DFT results

1. BaAu2GaGe (space group I-4m2): PET-MAD-S 1.6 (machine-learned potential) elastic stiffness constant C44 31.68 GPa, Hill-averaged Poisson ratio 0.331, polycrystalline P-wave velocity 3.190 km/s, transverse acoustic velocity v_T in polycrystalline form 1.603 km/s, θ_D^el 187.8 K
2. CuPt-ordered Ga2PAs (space group R3m): PET-OMAD-S (machine-learned potential) elastic stiffness constant C44 36.39 GPa, Hill-averaged Poisson ratio 0.259, calculated Vickers hardness (empirical relation) 6.193 GPa, polycrystalline P-wave velocity 5.145 km/s, transverse acoustic velocity v_T in polycrystalline form 2.934 km/s, θ_D^el 349.8 K
3. Y3PdAl3Si2 (space group P-62m): PET-OMat-S (machine-learned potential) elastic stiffness constant C44 80.24 GPa, Hill-averaged Poisson ratio 0.227, polycrystalline P-wave velocity 6.040 km/s, transverse acoustic velocity v_T in polycrystalline form 3.591 km/s, θ_D^el 439.6 K
4. ZrNiCuZn (space group F-43m): PBEsol elastic stiffness constant C44 39.12 GPa, Drude plasma energy ħω_p averaged over directions 4.334 eV, direction-averaged ρλ 9.936 10⁻¹⁶ Ω m², Hill-averaged Poisson ratio 0.396, polycrystalline P-wave velocity 4.864 km/s, transverse acoustic velocity v_T in polycrystalline form 2.019 km/s
5. Ba2SrW2O9 (space group R-3m): PBEsol elastic stiffness constant C44 54.40 GPa, largest normal-mode wavenumber at the simulation cell's Brillouin-zone center 871.4 cm^-1, Hill-averaged Poisson ratio 0.270, polycrystalline P-wave velocity 5.067 km/s, transverse acoustic velocity v_T in polycrystalline form 2.845 km/s, θ_D^el 395.5 K
6. MgNaAgSnS4 (space group I-4): PET-OMat-S (machine-learned potential) elastic stiffness constant C44 16.48 GPa, largest normal-mode wavenumber at the simulation cell's Brillouin-zone center 330.8 cm^-1, Hill-averaged Poisson ratio 0.359, polycrystalline P-wave velocity 4.191 km/s, transverse acoustic velocity v_T in polycrystalline form 1.967 km/s, θ_D^el 223.9 K
7. MgGeN2 (space group R-3m): PET-OMat-S+D3(BJ) (machine-learned potential) elastic stiffness constant C44 128.2 GPa, Hill-averaged Poisson ratio 0.166, polycrystalline P-wave velocity 8.381 km/s, transverse acoustic velocity v_T in polycrystalline form 5.305 km/s, θ_D^el 822.7 K
8. Pb3MgS3Se (space group R3m): PET-MAD-S 1.6 (machine-learned potential) elastic stiffness constant C44 40.24 GPa, Hill-averaged Poisson ratio 0.294, polycrystalline P-wave velocity 3.738 km/s, transverse acoustic velocity v_T in polycrystalline form 2.020 km/s, θ_D^el 229.4 K
9. Hf2NbBi (space group P4/mmm): PET-OMat-S (machine-learned potential) elastic stiffness constant C44 51.38 GPa, Hill-averaged Poisson ratio 0.309, polycrystalline P-wave velocity 3.782 km/s, transverse acoustic velocity v_T in polycrystalline form 1.987 km/s, θ_D^el 236.9 K
10. Mo5CuAl2 (space group P-4m2): EAM (force field) elastic stiffness constant C44 62.57 GPa, Hill-averaged Poisson ratio 0.314, polycrystalline P-wave velocity 6.160 km/s, transverse acoustic velocity v_T in polycrystalline form 3.210 km/s, θ_D^el 421.9 K
11. B5P3AsSb (space group R3m): PET-OMat-S (machine-learned potential) elastic stiffness constant C44 106.1 GPa, Hill-averaged Poisson ratio 0.159, calculated Vickers hardness (empirical relation) 17.66 GPa, polycrystalline P-wave velocity 8.259 km/s, transverse acoustic velocity v_T in polycrystalline form 5.258 km/s, θ_D^el 722.9 K
12. LiBaAlSb2 (space group I-4m2): PBEsol elastic stiffness constant C44 17.14 GPa, Hill-averaged Poisson ratio 0.274, polycrystalline P-wave velocity 3.704 km/s, transverse acoustic velocity v_T in polycrystalline form 2.065 km/s, θ_D^el 227.9 K
13. ZrZnGa2 (space group P4/mmm): SevenNet-l3i5 (machine-learned potential) elastic stiffness constant C44 22.88 GPa, Hill-averaged Poisson ratio 0.388, polycrystalline P-wave velocity 4.280 km/s, transverse acoustic velocity v_T in polycrystalline form 1.834 km/s, θ_D^el 240.0 K
14. LaRuIrB2 (space group I-4m2): PET-OMat-S (machine-learned potential) elastic stiffness constant C44 37.81 GPa, Hill-averaged Poisson ratio 0.259, polycrystalline P-wave velocity 4.840 km/s, transverse acoustic velocity v_T in polycrystalline form 2.761 km/s, θ_D^el 363.3 K
15. In2GeSb2Te7 (space group P-3m1): rVV10 elastic stiffness constant C44 12.45 GPa, Hill-averaged Poisson ratio 0.320
16. NaPtO6I (space group P312): MACE-MPA-0 (machine-learned potential) elastic stiffness constant C44 15.38 GPa, Hill-averaged Poisson ratio 0.245, polycrystalline P-wave velocity 3.752 km/s, transverse acoustic velocity v_T in polycrystalline form 2.180 km/s, θ_D^el 299.3 K
17. Zn3InSnSe2 (space group R-3m): PET-OMat-S (machine-learned potential) elastic stiffness constant C44 14.53 GPa, Hill-averaged Poisson ratio 0.382, polycrystalline P-wave velocity 3.200 km/s, transverse acoustic velocity v_T in polycrystalline form 1.397 km/s, θ_D^el 169.1 K
18. Hg7S5Te2 (space group R3m): PBEsol elastic stiffness constant C44 11.31 GPa, Hill-averaged Poisson ratio 0.379, polycrystalline P-wave velocity 3.019 km/s, transverse acoustic velocity v_T in polycrystalline form 1.333 km/s, θ_D^el 147.8 K
19. GaB2N2P (space group I-4m2): PET-OMat-S (machine-learned potential) elastic stiffness constant C44 173.2 GPa, Hill-averaged Poisson ratio 0.188, calculated Vickers hardness (empirical relation) 22.88 GPa, polycrystalline P-wave velocity 9.606 km/s, transverse acoustic velocity v_T in polycrystalline form 5.956 km/s, θ_D^el 915.5 K
20. Mg5ZnSe2Te4 (space group P3m1): PET-OMAD-S (machine-learned potential) elastic stiffness constant C44 9.49 GPa, Hill-averaged Poisson ratio 0.365, polycrystalline P-wave velocity 3.723 km/s, transverse acoustic velocity v_T in polycrystalline form 1.717 km/s, θ_D^el 185.5 K
21. In6GaP4As3 (space group R3m): SevenNet-l3i5 (machine-learned potential) elastic stiffness constant C44 27.59 GPa, Hill-averaged Poisson ratio 0.272, calculated Vickers hardness (empirical relation) 4.561 GPa, polycrystalline P-wave velocity 4.450 km/s, transverse acoustic velocity v_T in polycrystalline form 2.489 km/s, θ_D^el 275.2 K
22. Hf2Zr3Ga (space group P4/mmm): PET-OMat-S (machine-learned potential) elastic stiffness constant C44 64.39 GPa, Hill-averaged Poisson ratio 0.325, polycrystalline P-wave velocity 3.985 km/s, transverse acoustic velocity v_T in polycrystalline form 2.029 km/s, θ_D^el 242.7 K
23. InGa3Al4As8 (space group R3m): MACE-MPA-0 (machine-learned potential) elastic stiffness constant C44 26.44 GPa, Hill-averaged Poisson ratio 0.307, calculated Vickers hardness (empirical relation) 4.698 GPa, polycrystalline P-wave velocity 5.020 km/s, transverse acoustic velocity v_T in polycrystalline form 2.650 km/s, θ_D^el 305.1 K
24. Y3Ni2Au (space group P4/mmm): PET-OMat-S (machine-learned potential) elastic stiffness constant C44 31.28 GPa, Hill-averaged Poisson ratio 0.329, polycrystalline P-wave velocity 4.055 km/s, transverse acoustic velocity v_T in polycrystalline form 2.049 km/s, θ_D^el 249.4 K